Computed values

| formula | space group | functional | result |
|---|---|---|---|
| K2Pb3Cl8 | C2/m, monoclinic | r2SCAN+rVV10 shifted to the HSE06 gap | refractive index extrapolated to infinite wavelength 1.81; electronic part of the relative permittivity (ε_el) 3.28; index of refraction at 589 nm 1.86; long-wavelength Δn 0.021; 589 nm birefringence 0.024; V_d 24 |
| Cu2Co(AsO4)2 | P-1, triclinic | r2SCAN+U | heat of formation -1.23 eV/atom |
| Sc4Ru2PdZn | R-3m, rhombohedral | r2SCAN | elastic stiffness constant C11 193 GPa; elastic stiffness constant C12 98.7 GPa; elastic stiffness constant C13 91.7 GPa; elastic stiffness constant C33 199 GPa; elastic stiffness constant C44 47.4 GPa; elastic stiffness constant C14 -8.7 GPa |
| RaCrN3 | P21/m, monoclinic | r2SCAN | plasma energy ħω_p 1.19 eV; rms electron group velocity at E_F 2.77 ×10⁵ m/s; product of resistivity and mean free path 100 ×10⁻¹⁶ Ω m²; min. plasma freq. 0.74 eV; plasma frequency along the direction where it is highest 1.56 eV; product of resistivity and electron mean free path along the most favourable axis 62.5 ×10⁻¹⁶ Ω m² |
| La2Pd9Bi | P4/mmm, tetragonal | r2SCAN | CIELAB lightness L* 76; a* (CIELAB colour) 0.00; b* -1; C*_ab 1 |
| NaPaCl6 | R-3, rhombohedral | r2SCAN+rVV10 | heat of formation -2.19 eV/atom |
| RbLi6IrO6 | R-3m | r2SCAN | conduction-band density-of-states effective mass 13 mₑ; effective density of states at the conduction band edge at 300 K 1.2e+21 cm^-3; energy offset of the next same-spin conduction band 0.00 eV; effective mass of a hole (m*_h) 11 mₑ; hole density-of-states effective mass 11 mₑ; hole effective density of states (Nv) at 300 K 8.8e+20 cm^-3 |
| ReClF3 | P-1, triclinic | r2SCAN+rVV10 | CBM effective mass 6.90 mₑ |
| CoNi | P4/nmm, tetragonal | r2SCAN | mean Bader basin volume V_Bader of Co 10.5 Å3; mean Bader basin volume V_Bader of Ni 10.8 Å3 |
| CsFe(SO4)2 | P-3m1, trigonal | r2SCAN+U | total magnetic moment per atom 0.00 μ_B/atom |
| CrPuO6 | C2, monoclinic | r2SCAN+rVV10 | heat of formation -2.19 eV/atom |
| Zr4Mo3 | P6/mmm, hexagonal | r2SCAN | density of states at the Fermi energy 0.98 per eV per atom |
| ScZr4In5 | P4/mmm, tetragonal | r2SCAN | real part ε_1 of the complex permittivity for 633 nm light 3.7; ε_2 at 633 nm 17 |
| CsSn2VF8 | P-1 | r2SCAN+U | zz component of the V electric-field-gradient tensor in its principal axis system -7.79 ×10²¹ V/m²; V-site field-gradient asymmetry parameter 0.22; magnitude of the V quadrupole coupling constant 9.80 MHz; frequency of the uppermost V NQR line 2.09 MHz |
| Sr2Au3Al4Sn | P-4m2, tetragonal | r2SCAN | interband part of Im ε(ω) at a photon energy of 0.5 eV 75; interband part of Im ε(ω) at a photon energy of 0.75 eV 43; interband part of Im ε(ω) at a photon energy of 1 eV 29; interband part of Im ε(ω) at a photon energy of 1.25 eV 21; interband part of Im ε(ω) at a photon energy of 1.5 eV 16; interband part of Im ε(ω) at a photon energy of 2 eV 15 |
| Rh5Sn | Cmmm, orthorhombic | r2SCAN | zz component of the Sn electric-field-gradient tensor in its principal axis system 1.58 ×10²¹ V/m²; Sn-site field-gradient asymmetry parameter 0.63 |